Calculated properties

PBEsol (partly with r2SCAN force constants) + T-matrix and Boltzmann transport run on zinc-blende gallium(III) arsenide, Cr-on-Ga substitution (Cr_Ga), charge-neutral, N↑ − N↓ = 3 (remark: the same calculation in r2SCAN missed its lab check; leaves out scattering by the defect's spin or reorientation; rough, as its electronic state depends on the k-points) finished: lattice thermal conductivity at 300 K (1e17 defects/cm³) = 35.6 W/(m K), lattice thermal conductivity at 300 K (1e18 defects/cm³) = 33.4 W/(m K), lattice thermal conductivity at 300 K (1e19 defects/cm³) = 26.5 W/(m K), lattice thermal conductivity at 300 K (1e20 defects/cm³) = 14.8 W/(m K), lattice thermal conductivity at 300 K (1e21 defects/cm³) = 5.35 W/(m K)
rev-vdW-DF2//r2SCAN+rVV10 run on otherwise saturated H/Si(110) surface, reaction SnH3* + H* → SnH2* + H2(g) (elimination from an adsorbed fragment; the group's H leaves with the other site's H) at two bonded surface atoms (Si-SnH3 and Si-H), simulation cell of area 1.25 nm² (remark: not checked against measurements) finished: reaction energy (to the separated products, at the best site found) = 1.22 eV
PBEsol ΔSCF on r2SCAN geometries run on monoclinic hafnia, complex of a C-on-O substitution and a Ti-on-Hf substitution (C_O–Ti_Hf), charge -2, on the O site with 4 Hf at 2.14 to 2.25 Å, atom: C with 1 Ti at 1.91 Å and 3 Hf at 2.17 to 2.21 Å, part of the defect (remark: such values missed their lab check) finished: core-level C 1s binding-energy shift (relative to interstitial C at charge +4) = -11.17 eV
LC-ωPBE-D3(BJ)/SMD//B3LYP-D4 run on cleavage of the Si(OH)F-Si back bond (the Si-Si bond) by aqueous HF and H3O⁺ on an edge of a ten-atom Si cluster capped with H, representing a Si(100) face, 3 more waters included explicitly, 1 mol dm⁻³ etchant with its components already associated, proceeds associatively (remark: this method missed its lab check; the change with temperature is unreliable) finished: log10 of the Eyring rate per bond in s⁻¹ (80 °C, 1 mol/L of preassociated etchant) = -4.6